Computed values

r2SCAN+rVV10 gives Pb3Tb14Se24 (No. 5) a V/N of 24.5 Å3/atom.
HSE06 predicts that Cu8TiSn3S12 (No. 1) has a calculated band gap of 1.29 eV.